Simulation summary

With r2SCAN shifted to the HSE06 gap, we obtain for Ba3AlO4F in Pnma a refractive index at long wavelengths of 1.81, an electronic permittivity of 3.26, a refractive index at 589 nm of 1.83, a birefringence at long wavelengths of 0.021, a birefringence at 589 nm of 0.022 and a Abbe number of 47.
With DFT (r2SCAN), we obtain for CaLaAgSn in F4̄3m a theoretical band gap with spin-orbit coupling of 0.00 eV.
With DFT (r2SCAN), we obtain for YRh₄Al₈ in I4/mmm a states at the Fermi level per eV per atom of its element (Y 4d) of 0.65, a states at the Fermi level per eV per atom of its element (Rh 4d) of 0.45 and a states at the Fermi level per eV per atom of its element (Al 3p) of 0.31.
Calculations on Ba₂Pt₂Zn in Fdd2 with DFT (r2SCAN) yield a states at the Fermi level of 0.42 per eV per atom.
Calculations on the 193Ir Mössbauer spectrum of YScNiIr in F-43m with DFT (r2SCAN) yield an isomer shift against Ir metal (Ir) of 2.20 mm/s and a quadrupole splitting (Ir) of 0.00 mm/s.
Calculations on Ce3ZnAlS7 in P63 with DFT (r2SCAN) yield a field gradient Vzz (Zn) of 16.1 ×10²¹ V/m², a field gradient's asymmetry (Zn) of 0.00, a quadrupole coupling size (Zn) of 47.6 MHz, a highest NQR line (Zn) of 14.3 MHz, a field gradient Vzz (Al) of -0.37 ×10²¹ V/m² and a field gradient's asymmetry (Al) of 0.00.
Calculations on IrZn₆ in Fm3̄m with DFT (r2SCAN) yield a mean Bader charge (Ir) of -1.12 e and a mean Bader charge (Zn) of 0.19 e.
With DFT (r2SCAN), we obtain for LiPuRuRh in F4̄3m a colour CIELAB (L*) of 81, a colour CIELAB (a*) of -1, a colour CIELAB (b*) of 1 and a colour CIELAB (C*) of 2.
Calculations on Ag₅In₃ in Cmmm with DFT (r2SCAN) yield a states at the Fermi level of 0.30 per eV per atom.
Calculations on Ca₃AlAs₃ in Cmce with r2SCAN+rVV10 shifted to the HSE06 gap yield a refractive index at 589 nm (along a) of 3.46, a refractive index at 589 nm (along b) of 3.30 and a refractive index at 589 nm (along c) of 3.44.
Calculations on SrCaRhCu in Amm2 with DFT (r2SCAN) yield a resistivity times mean free path along worst axis of 62.3 ×10⁻¹⁶ Ω m².
With DFT (r2SCAN), we obtain for CaYAu₂In₄ in Amm2 a reflectance (450 nm) of 61 %, a reflectance (550 nm) of 61 %, a reflectance (633 nm) of 60 % and a reflectance (650 nm) of 60 %.
Calculations on ScZr₂Bi in Cmcm with DFT (r2SCAN) yield a volume of 24 Å³ per atom.
Calculations on TaNi₂Ru in I4/mmm with DFT (r2SCAN) yield a net moment of 0.3 μB per atom.
With DFT (r2SCAN), we obtain for Li₂PdNpO₆ in R3 a theoretical band gap of 1.0 eV.
With r2SCAN+U, we obtain for Sr₃AcFe₂O₈ in Amm2 an electron mass (along b) of 1.6 m_e, an electron mass (along a) of 8.8 m_e and an electron mass (along c) of 20 m_e.
With DFT (r2SCAN), we obtain for Zr₃Pt₄Zn₂ in C2/m a field gradient Vzz (Zn) of -2.96 ×10²¹ V/m², a field gradient's asymmetry (Zn) of 0.10, a quadrupole coupling size (Zn) of 8.72 MHz and a highest NQR line (Zn) of 2.61 MHz.
Calculations on KAgPuBr5 in C2/c with r2SCAN+U yield an electrons per atom (filled shells, K 3p) of 6.0, a band centre from the valence band top (filled shells, K 3p) of -12.99 eV, an electrons per atom (filled shells, Ag 4d) of 9.9, a band centre from the valence band top (filled shells, Ag 4d) of -2.07 eV, an electrons per atom (filled shells, Pu 6d) of 1.8 and an electrons per atom (filled shells, Pu 5f) of 5.3.
With DFT (r2SCAN), we obtain for TiPdBi in I4/mmm a site moments (Ti) of 0.83 μB and a site moments (Pd) of 0.07 μB.
With DFT (r2SCAN), we obtain for Sc2Ru5GeSi2 in P4/mbm a resistivity times mean free path along worst axis of 28.0 ×10⁻¹⁶ Ω m².
Calculations on Ag5F6 in C2/m with DFT (r2SCAN) yield a colour CIELAB (L*) of 29, a colour CIELAB (a*) of -1, a colour CIELAB (b*) of -10 and a colour CIELAB (C*) of 10.
With r2SCAN+rVV10, we obtain for Li3Y2ScTe6 in C2/m an energy of formation of -1.5 eV per atom.
With DFT (r2SCAN), we obtain for MgPd₂CuGa₂ in P3̄m1 an elastic constant (C11) of 172 GPa, an elastic constant (C12) of 82.0 GPa, an elastic constant (C13) of 38.9 GPa, an elastic constant (C33) of 152 GPa, an elastic constant (C44) of 21.0 GPa and an elastic constant (C14) of -9.4 GPa.
With DFT (r2SCAN), we obtain for Ti4TaRu5 in P4/mmm an energy of formation of -0.8 eV per atom.